DFT results

compound  symmetry  functional  remark  C11 [GPa]  C12 [GPa]  C13 [GPa]  C33 [GPa]  C44 [GPa]  C66 [GPa]  experiment
Mg₇Si₄O₁₆H₂  C2, monoclinic  PBE0  in the model cell's axes, which needn't be the real crystal's  260  65.9  87.6  286  89.8  85.1  -
inverse spinel NFO  Imma, orthorhombic  r2SCAN+D3  D3 may have made this false; in the model cell's axes, which needn't be the real crystal's  319  138  155  278  79.2  60.4  -
CuAs2O4  P42/mbc  PBEsol  from a calculation that gave no moduli  23.9  22.2  13.4  137  2.9  18.7  -
spinel nickel chromite  Fd-3m, cubic  r2SCANh  in the listed cell's axes, as a mean over any domains of the calculated Imma structure  266  172  172  266  87.2  87.2  C11 = 252 GPa (spinel), C12 = 140 GPa (spinel), C44 = 83.5 GPa (spinel)